DFT results

## CoPdPt2O6 (Cmmm)
r2SCAN+U results
Bader partial charge averaged over Co sites: 1.43 e
Bader partial charge averaged over Pd sites: 0.95 e
Bader partial charge averaged over Pt sites: 1.60 e
Bader partial charge averaged over O sites: -0.93 e

## KCeTiO4 (P4/nmm, #129)
r2SCAN+U results
Bader partial charge averaged over K sites: 0.84 e
Bader partial charge averaged over Ce sites: 2.11 e
Bader partial charge averaged over Ti sites: 2.31 e
Bader partial charge averaged over O sites: -1.31 e

## LiScS2 (R-3m, #166)
DFT-r2SCAN results
Bader partial charge averaged over Li sites: 0.91 e
Bader partial charge averaged over Sc sites: 1.88 e
Bader partial charge averaged over S sites: -1.39 e

## Rb2Au2TiS4 (P4_2/mcm, #132)
r2SCAN+rVV10 results
Bader partial charge averaged over Rb sites: 0.83 e
Bader partial charge averaged over Au sites: 0.03 e
Bader partial charge averaged over Ti sites: 1.72 e
Bader partial charge averaged over S sites: -0.86 e

## Rb3MnH8 (P63mc)
DFT-r2SCAN results
Bader partial charge averaged over Rb sites: 0.81 e
Bader partial charge averaged over Mn sites: 1.06 e
Bader partial charge averaged over H sites: -0.44 e

## Ba2AuZn3In4 (P-4m2, #115)
DFT-r2SCAN results
Bader partial charge averaged over Ba sites: 1.25 e
Bader partial charge averaged over Au sites: -1.00 e
Bader partial charge averaged over Zn sites: -0.32 e
Bader partial charge averaged over In sites: -0.14 e

## Ba4Mg3Au2 (C2/m, #12)
DFT-r2SCAN results
Bader partial charge averaged over Ba sites: 0.89 e
Bader partial charge averaged over Mg sites: 0.42 e
Bader partial charge averaged over Au sites: -2.40 e

## NaCaPuCl6 (P-31c)
r2SCAN+U results
Bader partial charge averaged over Na sites: 0.90 e
Bader partial charge averaged over Ca sites: 1.60 e
Bader partial charge averaged over Pu sites: 2.07 e
Bader partial charge averaged over Cl sites: -0.76 e